Formula	Space group	Functional	Magnetization M [Bohr magnetons per atom]
ReMoW$_2$C$_4$	P3m1	r²SCAN	0.00
HgZr2TiS6	R-3m	r²SCAN	0.00
GaZn$_2$Ir	F$\bar{4}$3m	GGA-PBE	0.00
NaCdF3	R3c	r²SCAN	0.00
Ir$_2$W	Pnma	LDA	0.00
GaV$_4$Ge$_3$	I4/mcm	LDA	0.00
GaCuZr	P6$_3$/mmc	r²SCAN	0.00
Pd$_2$ScCa	Fm$\bar{3}$m	r²SCAN+rVV10	0.00